First-principles data

- Sr8CaAu6O12 (C2/m): DFT (r2SCAN) net spin moment 0.00 Bohr magnetons per atom
- orthorhombic CuSiO (C222, no. 21): DFT (r2SCAN) net spin moment 0.00 Bohr magnetons per atom